{"compound": "Nb2CaBaO6", "space_group": "P4/mmm, tetragonal", "system": "+0.75% axial strain in the [100] direction", "method": "GGA-PBEsol", "unit-cell parameter c [angstrom]": 8.034, "crystal density [g/cm³]": 5.816, "mean nearest-neighbour distance [angstrom]": 2.167, "shortest Ca nearest-neighbour distance [angstrom]": 2.782, "longest center-to-vertex distance in the Ca coordination polyhedron [angstrom]": 2.857, "average transverse strain [%]": -0.185}
{"compound": "AlBaAsO3F2", "space_group": "P-62c, hexagonal", "method": "revPBE", "theoretical bandgap energy [eV]": 2.39}
{"compound": "MgZnO2", "space_group": "Cm", "system": "+0.75% uniaxial strain along [100]", "method": "DFT-LDA", "direction-averaged hole mass m_h (harmonic mean) [m_0]": 0.805, "energy relative to the unstrained structure [meV per atom]": 0.238, "uniaxial stress (+ tensile, − compressive) [GPa]": 0.926}
{"compound": "ZnSnO2", "space_group": "P21/m, monoclinic", "method": "PBE+D3(BJ)", "lowest ω_opt(Γ) (< 0 if imaginary) [cm^-1]": 66.21}